Calculated properties

At the MS-PBEl level, a (110)-oriented surface of CuHf3 (P4/mmm, tetragonal) (8.8 Å slab) shows a vacuum work function of 3.86 eV.
According to DFT-PBEsol, RuV3Zr2 (P63/mmc, hexagonal) has a N(E) within ~0.4 eV of E_F of 1.038 states/eV per atom.